Calculated properties

According to GGA-PBE, ordered Hf0.5Zr0.5Ge0.5Si0.5O4 [#82] has an enthalpy of mixing ΔH_mix from the I-4 end members Zr2GeSiO8 and Hf2GeSiO8 of 0.327 meV/atom.